First-principles data

We ran r2SCAN+SOC on the W_Nb defect in Nb (I4/mmm) (under +1.5% of biaxial strain in the (001) plane, 1 in 32) and found that its DOS within ~0.4 eV of EF is 1.255 states/eV per atom.
When Ti substituting for Ta (8-fold site) in Ta2Se (P4/nmm) (1 in 16) is calculated with vdW-DF-C09, the DOS within ~0.4 eV of EF is 0.506 states/eV per atom.
We ran GFN1-xTB (tight binding) on NbW2MoSe8 (Pmm2) and found that its DOS within ~0.4 eV of EF is 0.317 states/eV per atom.
We ran DFT (r2SCAN) on PdSi (P213) (remark: doubtful: the average over energy may be far from the value at the Fermi level itself, and can even change the other way) and found that its DOS within ~0.4 eV of EF is 0.355 states/eV per atom.
When CsCl-type AlRu is calculated with DFT (r2SCAN), the DOS within ~0.4 eV of EF is 0.674 states/eV per atom.
We ran DFT (PBEsol) on the Ni_Lu^× defect in AlNiReLu (F-43m) (32-atom cell) and found that its DOS within ~0.4 eV of EF is 0.816 states/eV per atom.
When the C_N defect (next to 3 Nb and 3 Ta) in Nb2TaN3 (P-6m2) (16.7% C) is calculated with PW91, the DOS within ~0.4 eV of EF is 0.262 states/eV per atom.
When the Ge_Si defect (next to 3 Mo, 5 Si and 2 W) in MoWSi4 (Imma) (1 in 24) is calculated with DFT (r2SCAN), the DOS within ~0.4 eV of EF is 0.098 states/eV per atom.
When the B_i^× defect in CoSO (P3m1) (27-atom cell) is calculated with DFT (PBEsol), the DOS within ~0.4 eV of EF is 0.626 states/eV per atom.
We ran DFT (PBEsol) on the As_Ge defect in Ni2Sr2SiGe (Pmm2) (1 in 4) and found that its DOS within ~0.4 eV of EF is 0.776 states/eV per atom.
We ran rSCAN on B substituting for N (next to 6 Ti) in Ti2ZrCN2 (P3m1) (25% B) and found that its DOS within ~0.4 eV of EF is 0.301 states/eV per atom.
We ran DFT (PBEsol) on the Co_Mo^× defect in Ni3Co3MoTa (Amm2) (32-atom cell) and found that its DOS within ~0.4 eV of EF is 0.854 states/eV per atom, its spin polarisation of the electronic states near the Fermi level is -18.19 %, its total spin magnetic moment of the cell is 6.566 μB and its highest spin magnetic moment among all atomic sites is 1.876 μB.
We ran DFT-LDA on the Vac_Se^× defect in SnHfS2Se2 (P2/m) (under +0.5% of biaxial strain in the (100) plane, 24-atom cell) and found that its DOS within ~0.4 eV of EF is 0.143 states/eV per atom.
When the C_N defect (site 1 of 4) in MoCrN2 (P3m1) (25% C) is calculated with DFT (PBE) (remark: doubtful), the DOS within ~0.4 eV of EF is 0.495 states/eV per atom.
We ran DFT (PBE) on Ti2CN (R-3m) and found that its DOS within ~0.4 eV of EF is 0.320 states/eV per atom.
When In substituting for Ta in TaSiC2 (P63mc) (1 in 8) is calculated with DFT (PBE), the DOS within ~0.4 eV of EF is 0.328 states/eV per atom.
We ran DFT (PBEsol) on C substituting for N (next to 6 Ti) in ZrTi3Nb2N6 (P4/mmm) (8.33% C) and found that its DOS within ~0.4 eV of EF is 0.429 states/eV per atom.
When the Al_Ir defect in rutile IrO2 (1 in 8) is calculated with r2SCAN+rVV10, the DOS within ~0.4 eV of EF is 0.455 states/eV per atom.
We ran DFT-LDA on S substituting for As (site 2 of 2) in In3NAs2 (P3m1) (12.5% S) and found that its DOS within ~0.4 eV of EF is 0.123 states/eV per atom.
We ran DFT (PBE) on O substituting for N (next to 4 Nb and 2 Ta) in TaNbN2 (Imm2) (1 in 16) and found that its DOS within ~0.4 eV of EF is 0.091 states/eV per atom.
We ran DFT (PBEsol) on B substituting for C (site 3 of 7) in Ti2Ta3Nb2C7 (R3m) (4.76% B) and found that its DOS within ~0.4 eV of EF is 0.305 states/eV per atom.
When Co3FeS8 (R-3) is calculated with DFT (PBEsol), the DOS within ~0.4 eV of EF is 0.416 states/eV per atom, the spin polarisation of the electronic states near the Fermi level is 65.14 % and the highest spin magnetic moment among all atomic sites is 0.856 μB.
We ran optB88-vdW on ZrTaB2 (R-3m) and found that its DOS within ~0.4 eV of EF is 0.347 states/eV per atom.
We ran DFT (PBEsol) on WHfC (P3m1) and found that its DOS within ~0.4 eV of EF is 0.451 states/eV per atom.
We ran optB88-vdW on the Vac_Nb^× defect in L12 Zn3Nb (32-atom cell) and found that its DOS within ~0.4 eV of EF is 0.419 states/eV per atom.
We ran PBE+D3(BJ) on Sn4S6TeSe (Pm) and found that its DOS within ~0.4 eV of EF is 0.118 states/eV per atom and its alloy formation enthalpy from the Pm parent compounds Sn2S3Se and Sn2S3Te is 2.950 meV atom⁻¹.
We ran DFT (r2SCAN) on the Vac_N^× defect (next to 2 Sn and 4 Ti) in SnTi5N6 (C2/m) (24-atom cell) and found that its DOS within ~0.4 eV of EF is 0.437 states/eV per atom.
When the Pb_i^× defect in SnCdPbTe3 (P3m1) (24-atom cell) is calculated with rSCAN, the DOS within ~0.4 eV of EF is 0.247 states/eV per atom.
We ran revPBE on fluorite-type CoSi2 (Fm-3m) and found that its DOS within ~0.4 eV of EF is 0.345 states/eV per atom.
We ran PBE+D3(BJ) on a neutral W vacancy in NbWSe4 (P-6m2) (24-atom cell) and found that its DOS within ~0.4 eV of EF is 0.720 states/eV per atom.
When Ti3Ta3Al2C4 (P-3m1) is calculated with DFT (PBEsol), the DOS within ~0.4 eV of EF is 0.308 states/eV per atom.
We ran DFT (PBE) on the Cr_V defect in VNbN2 (Pmm2) (1 in 8) (remark: doubtful) and found that its DOS within ~0.4 eV of EF is 0.191 states/eV per atom.